Simulation summary

orthorhombic BeSiN2 [Pna21] by BEEF-vdW => net moment 0.00 μB/atom
Ge3Ir2Te3 [R-3] by r2SCAN+rVV10 => energy above competing phases 36 meV/atom